fluorite-type PtAl2 (Fm-3m)
functional: r2SCAN
intrinsic resistivity at 300 K: 6.9 μΩ-cm

Zr6GaBi2 (P-62m)
functional: r2SCAN
intrinsic resistivity at 300 K: 58.0 μΩ-cm

GeSbTe3 (R3m)
functional: r2SCAN
intrinsic resistivity at 300 K: 53.0 μΩ-cm

orthorhombic Ba3GaGe3 (Imm2, no. 44)
functional: r2SCAN
intrinsic resistivity at 300 K: 130.0 μΩ-cm

tetragonal Co4Pt3 (I4/mmm, no. 139)
functional: PBEsol
intrinsic resistivity at 300 K: 5.0 μΩ-cm

Li2AgSn2 (I41/amd)
functional: r2SCAN
intrinsic resistivity at 300 K: 16.0 μΩ-cm

LuAgSn (P-62m)
functional: PBEsol+SOC
intrinsic resistivity at 300 K: 37.0 μΩ-cm

rhombohedral Nb2Cr3Al (R-3m, no. 166)
functional: r2SCAN
intrinsic resistivity at 300 K: 19.0 μΩ-cm